First-principles data

CoPd3Se8 [C2/m] by r2SCAN+rVV10 => exfoliation energy (E_exf) 36.3 meV/Å^2, exfoliation energy 143 meV atom⁻¹, exfoliation energy for a more favorable stacking order 36.6 meV/Å^2, monolayer DOS at EF 0.33 per eV per atom, monolayer work function 5.68 eV
NiI3 [R-3, No. 148] by r2SCAN+U+rVV10 => exfoliation energy (E_exf) 14.9 meV/Å^2, exfoliation energy 70 meV atom⁻¹, monolayer DOS at EF 0.72 per eV per atom, monolayer work function 6.15 eV, net magnetisation M of the isolated layer 1.28 μB per formula unit
Hf2Se3S [Pmn2_1, No. 31] by r2SCAN+rVV10 => exfoliation energy (E_exf) 17.2 meV/Å^2, exfoliation energy 69 meV atom⁻¹, work function difference ΔΦ between the two faces of the monolayer 0.03 eV
AuAgBr2 [C2/m, No. 12] by r2SCAN+rVV10 => exfoliation energy (E_exf) 15.3 meV/Å^2, exfoliation energy 67 meV atom⁻¹, monolayer ionization energy 6.32 eV